Simulation summary

Interstitial H in Cu3PS4 [Pmn21] was studied in the study of a defect (r2SCAN, against HSE06's band edges), where its ΔHf of the defect at EF = E_VBM + Eg/2 in its most favorable growth limit equals 2.03 eV.

A nitrogen dopant on an oxygen site in SrB2O4 [Pbcn, no. 60] was studied in the study of a defect (r2SCAN, against HSE06's band edges), where its ΔHf of the defect at EF = E_VBM + Eg/2 in its most favorable growth limit equals 1.97 eV.

Within the study of a defect (r2SCAN, against HSE06's band edges), a hydrogen interstitial in Ga3BAs4 [I-42m, no. 121] is found to have a ΔHf of the defect at EF = E_VBM + Eg/2 in its most favorable growth limit of 1.65 eV.

Within the study of a defect (r2SCAN, against HSE06's band edges), a nickel dopant on a titanium site in ZnInAlTiN4 [Pc, no. 7] is found to have a ΔHf of the defect at EF = E_VBM + Eg/2 in its most favorable growth limit of 3.17 eV.

Within the study of a defect (r2SCAN, against HSE06's band edges, with one trapped carrier's self-interaction removed), interstitial H in Mg9Zn10SnTe20 [I-4] is found to have a ΔHf of the defect at EF = E_VBM + Eg/2 in its most favorable growth limit of 1.00 eV.

Rb on Sr's site in SrSiP2 [I-42d] was studied in the study of a defect (r2SCAN, against HSE06's band edges), where its ΔHf of the defect at EF = E_VBM + Eg/2 in its most favorable growth limit equals 0.47 eV.

Within the study of a defect (r2SCAN, against HSE06's band edges, with one trapped carrier's self-interaction removed), K on Ba's site in rock-salt BaO [Fm-3m] is found to have a ΔHf of the defect at EF = E_VBM + Eg/2 in its most favorable growth limit of -0.69 eV.

Within the study of a defect (r2SCAN, against HSE06's band edges, with one trapped carrier's self-interaction removed), a phosphorus dopant on a sulfur site in KCuZnTiS4 [Ama2, no. 40] is found to have a ΔHf of the defect at EF = E_VBM + Eg/2 in its most favorable growth limit of 1.80 eV.

Within the study of a defect (r2SCAN+rVV10, against HSE06's band edges, with one trapped carrier's self-interaction removed), N on O's site in Sn2Ta2O7 [C2/c] is found to have a ΔHf of the defect at EF = E_VBM + Eg/2 in its most favorable growth limit of 1.87 eV.

P on S's site in Li2Mg2Hg3Al2S9 [Cm] was studied in the study of a defect (r2SCAN+rVV10, against HSE06's band edges, with one trapped carrier's self-interaction removed), where its ΔHf of the defect at EF = E_VBM + Eg/2 in its most favorable growth limit equals 2.25 eV.

Within the study of a defect (r2SCAN, against HSE06's band edges, with one trapped carrier's self-interaction removed), a hafnium dopant on a tantalum site in TlCu2TaS4 [Ama2, no. 40] is found to have a ΔHf of the defect at EF = E_VBM + Eg/2 in its most favorable growth limit of 0.49 eV.

A carbon dopant on a nitrogen site in chalcopyrite BeSiN2 [I-42d, no. 122] was studied in the study of a defect (r2SCAN, against HSE06's band edges), where its ΔHf of the defect at EF = E_VBM + Eg/2 in its most favorable growth limit equals 2.42 eV.

Within the study of a defect (r2SCAN+rVV10, against HSE06's band edges), a hydrogen interstitial in WSi2N4 [P6_3/mmc, no. 194] is found to have a ΔHf of the defect at EF = E_VBM + Eg/2 in its most favorable growth limit of 2.08 eV.

Within the study of a defect (r2SCAN+rVV10, against HSE06's band edges), a hydrogen interstitial in half-Heusler TiIrSb [F-43m, no. 216] is found to have a ΔHf of the defect at EF = E_VBM + Eg/2 in its most favorable growth limit of 1.69 eV.

A lithium dopant on a magnesium site in ordered MgTe0.25Se0.75 [I-42m, no. 121] was studied in the study of a defect (r2SCAN+rVV10, against HSE06's band edges, with one trapped carrier's self-interaction removed), where its ΔHf of the defect at EF = E_VBM + Eg/2 in its most favorable growth limit equals 0.69 eV.

An arsenic dopant on a selenium site in CsZnScSe3 [Cmcm, no. 63] was studied in the study of a defect (r2SCAN, against HSE06's band edges, with one trapped carrier's self-interaction removed), where its ΔHf of the defect at EF = E_VBM + Eg/2 in its most favorable growth limit equals 0.31 eV.